Formula & Space group & Case & Theory & Remark & Result \\
\hline
wurtzite GaN & P63mc & In on Ga's site next to interstitial H, net spin 1 μB at charge 0 and 0 μB at charge -1, in a metastable form at charge 0 & HSE06 + one-dimensional multiphonon theory & one charge is never the lowest (negative U); the pair isn't bound at some charges; such values missed their lab check badly, and real capture can be far faster & direct NMP electron capture cross section, 300 K, charge state 0 2.9e-14 cm²; direct NMP electron capture cross section, 150 K, charge state 0 3.5e-14 cm²; direct NMP electron capture cross section, 450 K, charge state 0 2.6e-14 cm²; nonradiative electron capture coefficient at room temperature, direct multiphonon emission, for a center initially in charge state 0 7.6e-07 cm³/s; activation energy of the electron capture cross-section near 300 K, charge state 0 -0.01 eV \\
rutile titania & P4_2/mnm & copper-on-titanium substitution (Cu_{Ti}), total spin moment of 2 μB in the -1 charge state and 1 μB in the -2 charge state & DD-r2SCAN + one-dimensional multiphonon theory with HSE06 coupling & depends on the cell's size; the host also self-traps holes; other routes probably dominate; such values missed their lab check badly, and real capture can be far faster & hole trapping cross-section at room temperature, direct multiphonon mechanism, trap charge -2 before capture 8.1e-18 cm² \\
orthorhombic hafnium dioxide & Pca2_1 & indium-on-hafnium substitution (In_{Hf}), total spin moment of 0 μB in the -1 charge state and 1 μB in the -2 charge state & HISS + one-dimensional multiphonon theory with HSE06 coupling & one charge is never the lowest (negative U); from an extrapolated curve; such values missed their lab check badly, and real capture can be far faster & direct NMP electron capture cross section, 300 K, charge state -1 1.2e-20 cm² \\
alpha-quartz SiO2 & P3221 & P on Si's site next to interstitial O, net spin 1 μB at charge 0 and 0 μB at charge -1, in a metastable form at charge -1 & r2SCAN + one-dimensional multiphonon theory with HSE06 coupling & depends on where the coupling is taken; such values missed their lab check badly, and real capture can be far faster & direct NMP electron capture cross section, 300 K, charge state 0 2.2e-20 cm² \\
monoclinic zirconium oxide & P2_1/c & arsenic-on-oxygen substitution (As_{O}), O site in a shell of 4 Zr, mean radius 2.21 Å, charge states +4 and +3 with net moments of 1 μB and 0 μB respectively & HSE06 + one-dimensional multiphonon theory & it has rearranged away from the named sites; one charge is never the lowest (negative U); the host also self-traps holes; the repulsion is overstated; depends on where the coupling is taken; such values missed their lab check badly, and real capture can be far faster & hole trapping cross-section at room temperature, direct multiphonon mechanism, trap charge +3 before capture 1.6e-23 cm²; hole trapping cross-section at 450 K, direct multiphonon mechanism, trap charge +3 before capture 2.7e-22 cm²; direct multiphonon hole capture coefficient at room temperature for the defect in charge state +3 9.9e-17 cm³/s; local Arrhenius activation energy of the cross-section for capturing a hole at charge +3, near 300 K 0.19 eV \\
4H-SiC & P63mc & Al on Si's site next to Si on C's site, on the quasi-cubic site of C and the quasi-cubic site of Si, net spin 1 μB at charge 0 and 0 μB at charge -1 & HISS + one-dimensional multiphonon theory with HSE06 coupling & the pair isn't bound at some charges; other routes probably dominate; such values missed their lab check badly, and real capture can be far faster & direct NMP electron capture cross section, 300 K, charge state 0 2.5e-23 cm² \\
bixbyite indium sesquioxide & - & cadmium-on-indium substitution (Cd_{In}), In site in a shell of 6 O, mean radius 2.19 Å, charge states 0 and -1 with net moments of 1 μB and 0 μB respectively & HSE06 + one-dimensional multiphonon theory & other routes probably dominate; such values missed their lab check badly, and real capture can be far faster & direct NMP electron capture cross section, 300 K, charge state 0 6.5e-24 cm²; direct NMP electron capture cross section, 150 K, charge state 0 1.4e-24 cm²; direct NMP electron capture cross section, 450 K, charge state 0 3.1e-23 cm²; nonradiative electron capture coefficient at room temperature, direct multiphonon emission, for a center initially in charge state 0 1.6e-16 cm³/s; activation energy of the electron capture cross-section near 300 K, charge state 0 0.09 eV \\
wurtzite zinc(II) oxide & - & vanadium-on-zinc substitution, total spin moment of 1 μB in the +2 charge state and 2 μB in the +1 charge state & DD-r2SCAN + one-dimensional multiphonon theory with HSE06 coupling & other routes probably dominate; such values missed their lab check badly, and real capture can be far faster & hole trapping cross-section at room temperature, direct multiphonon mechanism, trap charge +1 before capture 5.7e-21 cm² \\
germanium-I & - & gallium substitutional complexed with an indium substitutional (Ga_{Ge}–In_{Ge}), total spin moment of 0 μB in the 0 charge state and 1 μB in the -1 charge state & DD-r2SCAN + one-dimensional multiphonon theory with HSE06 coupling & the pair isn't bound at some charges; from an extrapolated curve; other routes probably dominate; such values missed their lab check badly, and real capture can be far faster & direct NMP electron capture cross section, 300 K, charge state 0 3.7e-20 cm² \\
sapphire (aluminium oxide) & - & copper-on-aluminum substitution (Cu_{Al}), total spin moment of 1 μB in the -1 charge state and 0 μB in the -2 charge state & HSE06 + one-dimensional multiphonon theory & such values missed their lab check badly, and real capture can be far faster & direct NMP electron capture cross section, 300 K, charge state -1 9.3e-23 cm²; direct NMP electron capture cross section, 150 K, charge state -1 6.2e-24 cm²; direct NMP electron capture cross section, 450 K, charge state -1 6.6e-22 cm²; nonradiative electron capture coefficient at room temperature, direct multiphonon emission, for a center initially in charge state -1 1.8e-15 cm³/s; activation energy of the electron capture cross-section near 300 K, charge state -1 0.12 eV \\
beta-Ga2O3 & C2/m & S on O's site next to a vacancy of Ga, on the Ga site with 4 O neighbours at a mean 1.84 Å and the O site with 3 Ga neighbours at a mean 1.91 Å, net spin 1 μB at charge -2 and 0 μB at charge -3 & HSE06 + one-dimensional multiphonon theory & one charge is never the lowest (negative U); such values missed their lab check badly, and real capture can be far faster & direct NMP electron capture cross section, 300 K, charge state -2 3.2e-19 cm²; direct NMP electron capture cross section, 150 K, charge state -2 4e-20 cm²; direct NMP electron capture cross section, 450 K, charge state -2 7.9e-19 cm²; nonradiative electron capture coefficient at room temperature, direct multiphonon emission, for a center initially in charge state -2 7.1e-12 cm³/s; activation energy of the electron capture cross-section near 300 K, charge state -2 0.07 eV \\
cubic yttrium(III) oxide & - & hydrogen interstitial (H_{i}), N↑ − N↓ equivalent to 1 μB at q = 0 and 0 μB at q = -1, higher-lying local minimum at q = 0 & r2SCAN + one-dimensional multiphonon theory with HSE06 coupling & one charge is never the lowest (negative U); such values missed their lab check badly, and real capture can be far faster & direct NMP electron capture cross section, 300 K, charge state 0 9.1e-23 cm² \\
zinc-blende GaP & F-43m & Si on P's site, net spin 1 μB at charge 0 and 0 μB at charge -1 & DD-r2SCAN + one-dimensional multiphonon theory with HSE06 coupling & from an extrapolated curve; near or past the s-wave limit, so it only shows fast capture; such values missed their lab check badly, and real capture can be far faster & hole trapping cross-section at room temperature, direct multiphonon mechanism, trap charge -1 before capture 5.2e-14 cm² \\
antiferrodistortive strontium titanium oxide & - & molybdenum-on-titanium substitution (Mo_{Ti}), total spin moment of 0 μB in the +2 charge state and 1 μB in the +1 charge state & r2SCAN + one-dimensional multiphonon theory with HSE06 coupling & depends on the cell's size; may include a distortion of the host itself; from an extrapolated curve; such values missed their lab check badly, and real capture can be far faster & direct NMP electron capture cross section, 300 K, charge state +2 3.6e-15 cm² \\
diamond cubic Si & Fd-3m & Au on Si's site next to interstitial C, net spin 1 μB at charge 0 and 0 μB at charge -1 & DD-r2SCAN + one-dimensional multiphonon theory with HSE06 coupling & the spin is unsure; the same atoms are lower as another defect; may be a broken-symmetry spin state; from an extrapolated curve; other routes probably dominate; such values missed their lab check badly, and real capture can be far faster & direct NMP electron capture cross section, 300 K, charge state 0 6.6e-24 cm² \\
zincblende gallium(III) arsenide & - & selenium-on-arsenic substitution complexed with the hydrogen interstitial (Se_{As}–H_{i}), N↑ − N↓ equivalent to 0 μB at q = +2 and 1 μB at q = +1, higher-lying local minimum at q = +1 & r2SCAN + one-dimensional multiphonon theory with HSE06 coupling & one charge is never the lowest (negative U); the pair isn't bound at some charges; such values missed their lab check badly, and real capture can be far faster & hole trapping cross-section at room temperature, direct multiphonon mechanism, trap charge +1 before capture 4.2e-18 cm² \\